{"compound": "V_Si near the SiO2/Si(001) interface, model 3", "system": "7.6 Å into the Si from interface 1, at a site bonded to 4 Si", "method": "r²SCAN", "remark": "one site in one model; one charge is only metastable; the same calculation in HSE06 missed its lab check", "+2/+1 CTL with respect to the VBM of Si [eV]": -0.37}